Compound	Case	Functional	Remark	Vertical level above valence band of amorphous InGaZnO4 (charge +1 to +2) [eV]	Relaxation energy after the vertical transition (charge +1 to +2) [eV]	Mass-weighted displacement ΔQ between the charge states (+2/+1) [amu^½ Å]
oxygen vacancy near the a-SiO2/a-InGaZnO4 interface	0.1 Å into the amorphous SiO2 from interface 2, at a site bonded to 2 In + 1 Si	HSE06	one site in one model; a metastable level; a nearby site is lower; a lower state of another sort isn't counted; this method missed its lab check; includes rebonding	0.54	2.05	10.3